DFT results

When Ga on Mg's site next to N on O's site in MgO (space group Fm-3m) (charge +1, spin 1/2, about C2v symmetry, nucleus: Ga with 1 N at 1.99 Å and 5 O at 2.02 to 2.06 Å, part of the defect, 1.99 Å from the atom with the most spin) is calculated with DFT-HSE06 (remark: the isotropic part lacks core polarization), the ⁶⁹Ga isotropic hyperfine coupling is -107 MHz and the axial hyperfine coupling constant b of ⁶⁹Ga (with A∥ = a + 2b) is 0.97 MHz.

When Gd replacing Zn (GdZn) in zinc-blende ZnS (space group F-43m, cubic) is calculated with DD-RSH-CAM (remark: a charge may not be stable; this method missed its lab check), the lowest stable defect charge state is -1 e.

When (001)-oriented polar orthorhombic Hf0.5Zr0.5O2 (space group Pca2_1) between short-circuited (110)-oriented molybdenum electrodes (8 cation planes thick, ordered alloy, bcc Mo strained to fit the film, abrupt single-domain model, polarization counted from cubic fluorite, with Ti in place of the metal of the electrode's first plane at its top interface, at the top electrode) is calculated with r2SCAN+rVV10 (remark: this method missed its lab check; a band edge is near the Fermi level in r2SCAN+rVV10, so carriers may spill into the film; electrons in the film probably pin an interface's barrier; includes any change in the interface's bonding), the n-type SBH difference between polarization states (away from minus toward the electrode) is 0.75 eV.

We ran r2SCAN+rVV10 on C replacing Sb (CSb) in BiSbTe3 (space group P2/m, monoclinic) (an ordered alloy) and found that its N_unpaired (q = +1) is 0.0, its N_unpaired (q = 0) is 1, its N_unpaired (q = -1) is 0.0 and its C site-projected magnetic moment inside the PAW augmentation sphere, defect charge 0 is 0.24 μ_B.

When the band of the symmetric Hf-O stretch of O bonded to two Hf (mixed with the Hf-N stretch of N bonded to two C and Hf; Hf-O stretch of OH bonded to two Hf; one mode per cell) at the reacting site after the step Hf-O-H* + Hf(NMe2)4 → Hf-O-Hf(NMe2)3* + HNMe2 (earlier: HfCl4 binds at O-H and loses Cl as HCl, then H2O replaces the grafted group's Cl with OH, releasing HCl (three times)) on α-cristobalite SiO2(101) with 4.9 single silanols per nm² (1.6 nm² cell) is calculated with r2SCAN+rVV10 (remark: such values missed their lab check in r2SCAN+rVV10; the product may have lower forms), the harmonic frequency is 543 cm⁻¹.

When the reaction MoOCl4* → MoCl4* + O* on Mo(110) precovered with 10.7 CO per nm² (1.12 nm² cell) is calculated with rev-vdW-DF2 (remark: this method missed its lab check on clean surfaces' barriers; the layer rearranges into a higher form than its reference, and a lower one may exist; only an estimate, as no saddle converged; it binds differently on the clean surface), the ΔΔE_TS (covered − clean, each vs. gas phase) is 5.64 eV.

We ran RPBE on a single Zr adatom at a close-packed step of Ni(100) (remark: the same calculation in r2SCAN+rVV10 missed its lab check on barriers; the adatom is metastable, as it's lower once it enters or rearranges the surface) and found that its upper-terrace diffusion barrier (hopping) is 0.591 eV, its energy barrier for hops parallel to the step, at its lower edge is 0.297 eV, its barrier for adatom descent by rolling over the step edge, from the upper-edge site is 1.272 eV, its Ehrlich–Schwoebel barrier for hopping (step-descent saddle energy minus terrace saddle energy) is 0.874 eV, its push-out barrier for step descent, from the upper edge is 0.467 eV and its step-edge (Ehrlich–Schwoebel) barrier for interlayer exchange, descent saddle minus terrace saddle is 0.069 eV.

When the reaction Al(CH3)ClF* → Al(CH3)Cl* + F* on Al-terminated D023-ZrAl3(110) is calculated with optB88-vdW//rev-vdW-DF2 (remark: the same calculation in rev-vdW-DF2 missed its lab check), the forward activation barrier from the adsorbed reactant is 0.50 eV and the apparent activation energy relative to the gas-phase reactant is -1.50 eV.

When Mg at the fcc Cu Σ13(510)[001] STGB (1.02 solute atoms per nm²) is calculated with DFT-r2SCAN (remark: this method missed its lab check), the segregation energy at the most stable site, relative to the most stable site in bulk Cu (negative = bound) is -1.03 eV.

When S on N's site next to a vacancy of Al in wurtzite AlN (space group P63mc) (charge 0, spin 1, about Cs symmetry, nucleus: Al with 4 N at 1.87 to 1.89 Å, 1.88 Å from the atom with the most spin, mean of 2 alike) is calculated with PBEsol on HSE06 geometries, the ²⁷Al nuclear quadrupole coupling constant (NQCC) is 3.14 MHz and the integrated spin magnetization in the atom's Voronoi volume is 0.002 electrons.

When Ti on Hf's site in HfO2 (space group Pca21) (charge -1, spin 1/2, about C1 symmetry) is calculated with r2SCAN on HSE06 geometries (remark: the electron may be partly the host's own), the total spin population on the Hf atoms is 0.03 electrons, the total spin population on the O atoms is 0.07 electrons and the total spin population on the Ti atoms is 0.89 electrons.

When an As vacancy with added F near the interface of Al2O3 on cation-terminated In0.5Ga0.5As(001) (7.9 Å into the In0.5Ga0.5As from interface 1, the upper cation-terminated (001) face of In0.5Ga0.5As against Al2O3) is calculated with DFT-HSE06 (remark: one site in one model; this method missed its lab check), the trap energy ET − EV for the +2/0 transition, with respect to the In0.5Ga0.5As valence band is 0.28 eV.

When an O atom (bonded to 2 In and 1 Ga; 2.77 Å from the defect) at an O vacancy holding one H (charge -1; as H on metal; the missing O was bonded to 2 Ga; nearest metals Ga at 1.4 Å, Ga at 1.7 Å, Ga at 2.6 Å, In at 2.9 Å and In at 3.5 Å) in amorphous In-Ga oxide (In:Ga = 1:2) is calculated with DFT-r2SCAN (remark: such values missed their lab check; a learned potential made the glass; metals trap two of the electrons, and in HSE06 such forms are almost never as stable as charge +1), the ¹⁷O QCC (C_Q) is 5.10 MHz and the asymmetry ηQ of the quadrupole coupling tensor is 0.59.

We ran DFT-r2SCAN on fluorine trapped by the tantalum vacancy in tantalum aluminum carbide (Ta2AlC) (space group P6_3/mmc, hexagonal) (F next to 3 Al and 1 Ta) and found that its q_Bader(F) is -1.03 e and its F Bader volume is 11.7 Å³.

We ran r2SCAN ΔSCF on a substitutional technetium impurity at the gallium site in CuAu-I ordered GaInAs₂ (In and Ga in alternate (001) planes (the real alloy is mostly random), charge 0, atom: Ga with 4 As at 2.48 to 2.50 Å, 4.1 Å from the defect) (remark: such values missed their lab check, which had only other elements; one k-point can split like atoms by about 0.3 eV) and found that its ΔEB(Ga 2p) relative to the perfect crystal is -0.12 eV, its Ga 2p BE shift due to initial-state effects, relative to the perfect lattice is -0.05 eV and its final-state relaxation contribution to the Ga 2p BE shift from the perfect-lattice value is -0.07 eV.

We ran HISS on oxygen vacancy in amorphous In–Ga–Zn–O (In:Ga:Zn = 2:3:1) (174-atom sample no. 8) (remark: a learned potential made the glass; not checked against measurements; corrected for the glass's own relaxation) and found that its long-range migration barrier from the lowest-energy site, charge state +2 is 1.74 eV.

When the (CH3)3CNH2 adsorbate on Rh(111) with an existing adlayer of 1.9 C5H4Me per nm² (1.57 nm² cell) is calculated with optB88-vdW//rev-vdW-DF2 (remark: the same calculation in rev-vdW-DF2 missed its lab check on clean surfaces; the clean surface's cell may differ in width), the ΔE_ads relative to the clean surface (positive = weaker adsorption) is 0.12 eV.

When P on O's site in β-Ga2O3 (space group C2/m) (on the O site with 3 Ga neighbours at a mean 1.91 Å, net spin 0 μB at charge +1 and 1 μB at charge 0, in a metastable form at charge +1) is calculated with HISS (remark: a lower electronic state was found; one charge is never the lowest (negative U); one vibration describes it poorly; such values missed their lab check), the Huang–Rhys factor S for relaxation in charge state +1 from the geometry of charge state 0 is 42, the ħΩ (charge +1, +1/0 configuration coordinate) is 59 meV and the ħΩ (charge 0, +1/0 configuration coordinate) is 44 meV.

When an O atom (bonded to 4 In; 3.61 Å from the defect) at an O vacancy (charge +2; the missing O was bonded to 3 In and 1 Zn; nearest metals In at 2.3 Å, In at 2.5 Å, In at 2.6 Å, In at 2.8 Å and Zn at 2.9 Å) in non-crystalline In-Zn oxide of metal composition In:Zn = 2:1 is calculated with DFT-r2SCAN (remark: not checked against measurements; a learned potential made the glass; includes a lasting rearrangement of the glass; without the cell's charged background, about 0.2 eV higher per unit of positive charge; with the core hole its sign may differ), the O 1s binding energy shift in the initial-state approximation, relative to the O mean in the pristine film is 0.29 eV and the ΔEB(O 1s, initial state) with respect to the same site in the defect-free cell is -0.19 eV.

When a free-standing (100) film of 6 cation layers cut from non-polar orthorhombic (Pbcn) Hf0.5Zr0.5O2 (indexed on a 4.9 × 5.7 × 5.2 Å cell, Hf and Zr in alternate planes, with 1 HF taken up on each face per 30 Å² cell) is calculated with r2SCAN+rVV10 (remark: not checked against measurements), the abs. IP polar displacement, cations vs. anions, film center is 0.028 Å and the magnitude of the relative cation–anion displacement along the surface normal in the middle of the slab is 0.000 Å.

We ran DD-RSH-CAM on As replacing O (AsO) in WO3 (tungsten trioxide) (space group P2_1/c, monoclinic) (on the 4e site with 2 W neighbours at a mean 1.91 Å) (remark: a lower state may be missing; an unsure finite-size correction; this method missed its lab check) and found that its (7+/5+) transition level above the valence band is 2.10 eV and its (7+/5+) transition level below the conduction band is 1.76 eV.

We ran r2SCAN molecular dynamics on one impact of a neutral 5 eV H atom on amorphous Al2O3 with fluorine, reconstructed (incident along the normal, on a line that passes 1.32 Å from F 0.7 Å above the top and 1.45 Å from Al 0.5 Å below the top, slab at 0 K, depths below the host's highest atom, negative above it) (remark: one trajectory, not a mean; a learned potential made the glass) and found that its projectile depth at 0.3 fs is -3.23 Å, its projectile depth at 2.3 fs is -2.60 Å, its projectile depth at 4.4 fs is -1.97 Å, its projectile depth at 6.4 fs is -1.35 Å, its projectile depth at 8.6 fs is -0.74 Å and its projectile depth at 10.8 fs is -0.16 Å.

We ran DFT-r2SCAN on an O atom (bonded to 3 In; 2.87 Å from the defect) at interstitial H (charge +1; as a hydroxyl; nearest metals In at 2.6 Å, In at 2.6 Å, In at 2.6 Å, In at 2.8 Å and In at 3.2 Å) in non-crystalline In-Ga oxide of metal composition In:Ga = 3:1 (remark: such values missed their lab check; a learned potential made the glass; includes a lasting rearrangement of the glass) and found that its ¹⁷O QCC (C_Q) is 4.72 MHz and its asymmetry ηQ of the quadrupole coupling tensor is 0.41.

We ran transition-state theory on RPBE with r2SCAN+rVV10's prefactor on a single Ni adatom on 1.5% biaxially tensile-strained Al(111) (remark: not checked against measurements; the prefactor is assumed, and may be tenfold off; only a scale, as the barrier is under 3 kT) and found that its per-path rate constant for adatom exchange with a surface atom at 25 °C is 1.9e+11 s⁻¹, its per-path rate constant for adatom exchange with a surface atom at 100 °C is 3.3e+11 s⁻¹, its per-path rate constant for adatom exchange with a surface atom at 250 °C is 6.5e+11 s⁻¹ and its per-path rate constant for adatom exchange with a surface atom at 400 °C is 9.3e+11 s⁻¹.